Calculated properties

Compound; Symmetry; Case; Theory; Result
trigonal Sc2InN3; P-3m1, trigonal; Pb substituting for In, 1/6 substitution; GGA-PBEsol; "lattice constant a 3.226 Å; lattice constant c 15.65 Å; mean distance from the doped site to its 6 nearest neighbours 2.329 Å; change in volume per atom 0.840 %"
rhombohedral InGaZnO4 (11-20); R3m, rhombohedral; 5.0 Å thick film; GGA-PBE; electron affinity 4.8 eV